crystal, symmetry, method, static dielectric constant, expt.
ordered Mg₀.₅Cd₀.₅Te, Pmc2₁, r2SCAN and r2SCAN+rVV10, 8.6, -
MoTaCa₂O₆, C2/m, r2SCAN+U and HSE06, 24.1, -
Ru₂DyBa₃O₉, P6₃/mmc, r2SCAN and HSE06, 24.3, -
Ba(PF6)2, P1, r2SCAN and r2SCAN+rVV10, 4.6, -
La2(CN2)3, C2/m, r2SCAN, 12.0, -
Y₆SeO₁₂, R-3, r2SCAN, 15.2, -
Sc3MoO6, R-3, r2SCAN+U and HSE06, 13.4, -
AlCdSbS, R3m, r2SCAN and r2SCAN+rVV10, 10.6, -
h-MgO, P63/mmc, r2SCAN, 6.9, MgO (Fm-3m): static permittivity 10 (298 K)
ZrSe₃, Cmcm, r2SCAN and r2SCAN+rVV10, 12.2, -
Ag4Hg3Sn2Se9, P1, r2SCAN and r2SCAN+rVV10, 15.7, -
Ag₂SiSe₃, Cc, r2SCAN and r2SCAN+rVV10, 10.5, -
MgW2O6, Pmn21, r2SCAN+U and HSE06, 32.0, -
SmK₃As₂S₈, C2/c, r2SCAN and r2SCAN+rVV10, 9.3, -
BiYTe₃, R3m, r2SCAN and r2SCAN+rVV10, 30.7, -
Li2MnSiO4, Pnma, r2SCAN+U and HSE06, 6.4, -
LaPO₄, P2₁/c, r2SCAN, 12.0, "static permittivity 11.1 (ceramic, microwave frequency)"
cubic perovskite AlNdO₃, Pm-3m, r2SCAN, 46.1, "AlNdO3 (perovskite, R-3c): static permittivity 22.3 (at microwave frequency)"
WTi₂O₆, C2/m, r2SCAN+U and HSE06, 58.8, -
CuAu-ordered In₀.₅Ga₀.₅P, -, r2SCAN, 12.3, -
C4H12BKO12Sr, P1, r2SCAN and r2SCAN+rVV10, 5.4, -
TaLi₅O₅, C2/c, r2SCAN, 9.6, -
V₂TiSr₃O₉, C2, r2SCAN+U and HSE06, 80.3, -
CdZn2Te3, Cc, r2SCAN and r2SCAN+rVV10, 10.5, -
fluorite CeO₂, -, r2SCAN, 28.5, static permittivity 26 (bulk)
LaP₃O₉, C222₁, r2SCAN, 7.2, -
CsSiP₂O₇F, P2₁, r2SCAN, 5.7, -
TiAlO₃, P1, r2SCAN+U and HSE06, 13.9, -
ZnMg₂SeS₂, Cmc2₁, r2SCAN, 7.2, -
V₃Mg₂O₈, C2/m, r2SCAN+U and HSE06, 24.7, -
Mo₂Cs₃Cl₉, P6₃/mmc, r2SCAN+U+rVV10 and HSE06, 5.3, -
Ca2ZrSi4O12, P21/m, r2SCAN, 9.8, -